We ran N12 on the (110) surface of Sr3MgIn2 (P4/mmm) (8.6 Å film) (remark: doubtful: it includes the strain energy of another functional's geometry) and found that its surface energy σ is 0.61 J/m2.
We ran HSE06 on Sc_Hf (site 2 of 2) in AsHf2P (R3m) (1 in 26) and found that its substitution energy E_sub is -0.31 eV.
When a thin film exposing the (110) face of Al2NbRh (about 8 Å thick (on the ordered crystal's own axes), with Cu for the outermost Al) is calculated with PBEsol, the E_vac − EF is 4.49 eV.
We ran vdW-DF-C09 on a two-dimensional crystal of S6TaZr2 (C2/m) (1 layer) (remark: doubtful) and found that its E_vac − EF is 5.43 eV.
We ran HSE06 on V_Te^{0} (site 1 of 6) in Cd5Se2Te6Zn3 (R3m) (48-atom cell) and found that its theoretical largest gap near EF is 1.052 eV and its theoretical gap between the highest occupied and lowest unoccupied levels is 1.052 eV.
We ran LDA on Na_Sr (5-fold site) in HgP2Sr2 (Cmc2_1) (25% Na) and found that its theoretical largest gap near EF is 0.435 eV and its theoretical gap between the highest occupied and lowest unoccupied levels is 0.000 eV.
When Cu4La3S4Te4Y (P1) is calculated with PBEsol, the compression modulus is 70 GPa.
We ran PBEsol on Mo substituting for Ge in GeSe2 (I-42d) (1 in 10) and found that its substitution energy E_sub is 0.85 eV.
When Sc4AgZn2Al (R-3m) is calculated with HSE06 (remark: doubtful: it includes the strain energy of another functional's geometry), the formation enthalpy is -0.40 eV per atom.
We ran GW (G0W0 from r2SCAN) on CdF6NiRb2 (Fm-3m) (remark: not the ground state) and found that its theoretical largest gap near EF is 5.781 eV and its theoretical gap between the highest occupied and lowest unoccupied levels is 5.781 eV.
When the (11-20) surface of V2ZnN (R-3m) (8.6 Å film) is calculated with HSE06, the E_vac − EF is 3.69 eV.
When Li6TaNbO8 (P-1) is calculated with PBEsol, the formation enthalpy is -2.50 eV per atom.
When O8SnTi3 (Immm) is calculated with HSE06, the average volume per atom is 10.8 Å3/atom.
When Nb_Hf (site 1 of 2) in Hf3S8Sn (P2/m) (1 in 6) is calculated with rVV10 (remark: doubtful), the net spin magnetization integrated over the cell is 0.103 Bohr magnetons and the highest spin magnetic moment among all atomic sites is 0.033 Bohr magnetons.
We ran PBEsol on Ni2Si2Ti (I4/mmm) and found that its near-Fermi-level density of states (DOS, window half-width ≈ 0.4 eV) is 0.680 states/eV per atom, its Voigt–Reuss–Hill shear modulus is 68.02 GPa, its Young's modulus (Voigt–Reuss–Hill average) is 181.3 GPa, its C11 is 222.0 GPa, its C12 is 141.5 GPa and its C13 is 154.7 GPa.
We ran PET-OMat-S (machine-learned potential) on Sc_Al^{0} in AlGa2N4Sc (P-4m2) (32-atom cell, from the pure elements) and found that its defect formation energy is 0.09 eV.